MgY4In3 [I4/mmm], (100) surface, 7.9 Å film
functional: HSE
calculated band gap: 0.00 eV

Ti<sub>3</sub>Ga intermetallic [Pm-3m], (111) face, film thickness 6.9 Å
functional: r²SCAN
calculated band gap: 0.00 eV

Cd<sub>3</sub>ZnSe<sub>3</sub>Te [Cm], (010) face, film thickness 6.4 Å
functional: GGA-PBEsol
calculated band gap: 1.79 eV

Sr<sub>2</sub>ZnNAs [P2<sub>1</sub>/m], (010) face, film thickness 4.0 Å
functional: MS-PBEl
calculated band gap: 1.10 eV

CoCu<sub>6</sub> intermetallic [R-3]
functional: HSE12s
calculated band gap: 0.00 eV

Co<sub>2</sub>NiCu intermetallic [P3m1]
functional: vdW-DF-C09
calculated band gap: 0.00 eV

WC-type VN [P-6m2]
functional: HSE
calculated band gap: 0.00 eV
lab value: VN (NaCl type, Fm-3m): band gap 0 eV (a metal, no gap)

Cd<sub>3</sub>O<sub>2</sub>S [Cc], (010) face, film thickness 5.7 Å
functional: HSEsol
calculated band gap: 2.45 eV

Sr<sub>4</sub>Mg<sub>3</sub> intermetallic, thin film exposing the (110) face, about 9 Å thick, with calcium in place of the outermost magnesium
functional: HSE
calculated band gap: 0.00 eV

In4GaP4Sb [Imm2], (100) surface, 6.3 Å film
functional: r²SCAN
remark: doubtful: the gap is so narrow that the bands may be crossed or inverted
calculated band gap: 0.09 eV

LaTi<sub>2</sub>Ga<sub>4</sub> intermetallic, thin film exposing the (100) face, slab thickness of about 14 Å, indexed in the ordered cell, Ga atoms nearest the surface replaced with Al
functional: HSE
calculated band gap: 0.00 eV

Sc<sub>2</sub>RuZn<sub>4</sub> intermetallic [P4/nmm], (100) face, film thickness 16.7 Å
functional: HSE
calculated band gap: 0.00 eV

Fe2Co4CGe2 [I4/mmm], (101) surface, 12.4 Å film
functional: GGA-PBEsol
remark: doubtful
calculated band gap: 0.00 eV

PtAu<sub>4</sub> intermetallic [I4/m], (101) face, film thickness 3.4 Å
functional: AM05
calculated band gap: 0.00 eV

chromium zirconium tantalum carbide CrZrTaC<sub>3</sub> [Imm2]
functional: r²SCAN
calculated band gap: 0.00 eV

Mg<sub>2</sub>LaPd<sub>2</sub> intermetallic [I4/mmm]
functional: HSE
calculated band gap: 0.00 eV